First-principles data

According to DFT-PBEsol, Co substituting for Si at the Σ5 (310)[001] symmetric tilt grain boundary in fluorite CoSi2 (1.12 solute atoms/nm²) (remark: not checked against measurements; a lower structure may exist) has an E_seg (best site, relative to the matching site in bulk CoSi2, negative if bound) of -1.40 eV.